First-principles data

compound	case	method	shortest adsorbate-surface H···H contact (non-bonded) [Å]
SiH(NMe2)3 adsorbed on Si(111), with one CH3 on each top Si atom	coverage 0.87 per nm², intact	r2SCAN+rVV10	2.24